Calculated properties

| crystal | symmetry | case | functional | remark | result |
|---|---|---|---|---|---|
| Mg2AgAlS4 | I-42m | - | MACE-MPA-0 (machine-learned potential) | - | formation energy -1.10 eV per atom |
| TiSi₄C₅ | Cm | - | r²SCAN+D3(BJ) | - | formation energy -0.29 eV per atom |
| Ba3Pt7Ga2 | C2/m | (100) surface, 13.8 Å film | PBEsol | - | surface energy 1.13 J/m² |
| GeP | R3m | isolated sheet, 3 layers | rVV10 | doubtful | electron affinity 4.88 eV |
| Cd3Zn3S4Se2 | P-4m2 | P substituting for Se, 1 in 4 | r2SCAN | doubtful: the moment doesn't fit the electron count, so bands are partly filled on this k-mesh | net spin moment of the cell 0.874 μB; largest spin moment on one atom 0.286 μB |
| Pt4Ag2SeS5 | Cm | - | WC | doubtful: it includes the strain energy of another functional's geometry | energy of mixing from Pt2AgSe3 and Pt2AgS3 in the P-3m1 structure 3.325 meV/atom |
| SiS₂ | Pna2₁ | (0 1 0)-oriented surface, 11.6 Å film | HSE06 | - | mean distance to the nearest neighbour 2.080 Å; distance between the film's outermost nuclei 11.38 Å; shortest distance between two atoms 1.934 Å |
| HfSSe | C2/m | sheet, 2 layers | LDA | - | mean electron effective mass 0.35 electron masses |
| Ag2ZnSnS4 | I-42m | V substituting for Sn, 1 in 4 | HSE06 | - | lattice constant a 5.491 Å; lattice constant c 12.10 Å; mean distance from the doped site to its 4 nearest neighbours 2.233 Å; change in volume per atom -1.881 % |
| TlHfSe₂Cl | P2₁/m | (0 0 1)-oriented surface, 8.5 Å film | r²SCAN+rVV10 | - | electron affinity 4.45 eV |
| Pd4Au3 | Immm | (010) surface, 9.9 Å film | r2SCAN | - | surface energy 1.54 J/m² |
| RuCo₅Cu₂ | P6̄m2 | Mn_Co center (site 2 of 3), 20% Mn | LDA | doubtful | density of states within about 0.4 eV of the Fermi level 1.250 states/eV per atom; spin polarisation near the Fermi level -12.51 %; net spin moment of the cell 4.098 μB; largest spin moment on one atom 1.415 μB |
| BaSr | - | (001)-oriented slab, about 10 Å thick, with Eu for the outermost Sr | HSE06 | - | largest spin moment on one atom 6.788 μB |
| KNaHg₂Br₆ | R3̄ | (112̄0)-oriented surface, 14.2 Å film | HSE12+SOC | - | computed smallest direct gap 3.935 eV |
| Co5Pd | P4/mmm | (110) surface, 5.4 Å film | PBEsol | - | mean distance to the nearest neighbour 2.402 Å; distance between the film's outermost nuclei 3.941 Å; shortest distance between two atoms 2.336 Å |
| RbHg₂F₅ | Immm | v_Hg[0] center, 32-atom cell, from the pure elements | PBEsol | - | formation energy 4.04 eV |